Computed values

## gas-phase dissociation Hf(OEt)3 → Hf(OEt)2 + OEt
B2GP-PLYP-D3(BJ)//ωB97X-D3(BJ) results
remark: not checked against measurements; a structure keeps a stray imaginary mode
dissociation energy at 0 K: 4.90 eV

## reaction BaH(g) → Ba(g) + H(g)
r2SCAN-D4//ωB97X-D3(BJ) results
remark: not checked against measurements
dissociation energy at 0 K: 2.42 eV

## splitting of a free CrOF molecule into neutral CrO and F fragments
CCSD(T)//ωB97X-D3(BJ) results
remark: not checked against measurements; some of this molecule's thresholds have a large triples correction
dissociation energy at 0 K: 5.83 eV

## gas-phase dissociation Re(O)Me → ReO + CH3
ωB97M-V//ωB97X-D3(BJ) results
remark: not checked against measurements; a ground state's spin is unsure; lacks the spin-orbit correction
dissociation energy at 0 K: 3.16 eV

## splitting of a free HfOCl<sub>2</sub> molecule into neutral HfOCl and Cl fragments
ωB97M-V//ωB97X-D3(BJ) results
remark: not checked against measurements
dissociation energy at 0 K: 5.04 eV

## splitting of a free GeH<sub>2</sub>(PH<sub>3</sub>) molecule into neutral GeH(PH<sub>3</sub>) and H fragments
PBE0-D3(BJ)//ωB97X-D3(BJ) results
remark: not checked against measurements
dissociation energy at 0 K: 2.81 eV

## the gas-phase dissociation NEt → CH3CHN + H, parent molecule: ethylnitrene
PBE0-D3(BJ)//ωB97X-D3(BJ) results
remark: not checked against measurements
dissociation energy at 0 K: 1.32 eV

## gas-phase dissociation ReO2(NMe2) → ReO2 + NMe2
B2GP-PLYP-D3(BJ)//ωB97X-D3(BJ) results
remark: not checked against measurements
dissociation energy at 0 K: 4.73 eV

## gas-phase dissociation Pt(CO)2(SMe2) → Pt(CO)(SMe2) + CO
B2GP-PLYP-D3(BJ)//ωB97X-D3(BJ) results
remark: not checked against measurements
dissociation energy at 0 K: 0.91 eV

## gas-phase dissociation InH3(py) → InH3 + pyridine, py: pyridine
ωB97M-V//ωB97X-D3(BJ) results
remark: not checked against measurements
dissociation energy at 0 K: 0.80 eV

## the gas-phase dissociation GeH2Me2 → GeH2Me + CH3
ωB97M-V//ωB97X-D3(BJ) results
remark: not checked against measurements
dissociation energy at 0 K: 3.36 eV

## the gas-phase dissociation C2F5Br → CF2Br + CF3, parent molecule: bromopentafluoroethane
r2SCAN-D4//ωB97X-D3(BJ) results
remark: not checked against measurements
dissociation energy at 0 K: 3.56 eV